According to RPBE-D3//r2SCAN+rVV10, BH3 on a Si(100)-(2×1) slab whose dimer atoms each carry one Cl (coverage 0.85 per nm², reacted: its B on 2 Si, inserted into a surface bond, and in the surface 1 Si-Si bond opened) (remark: not checked against measurements; counts from the monomer, though the vapour can be largely dimers; other products may be lower) has an E_ads for reactive adsorption from the gas phase (negative if exothermic) of -0.23 eV.
At the rev-vdW-DF2//r2SCAN+rVV10 level, butanal adsorbed on amorphous SiO2 with 4.1 F per nm² (coverage 0.69 per nm², reacted: its O on 1 Si, 1 of its C on 1 O, inserted into a surface bond, and in the surface 1 Si-O bond opened) (remark: not checked against measurements; one small patch, and a learned potential made the glass; the surface is metastable, as it has a lower form; other products may be lower) shows an E_ads for reactive adsorption from the gas phase (negative if exothermic) of -1.03 eV.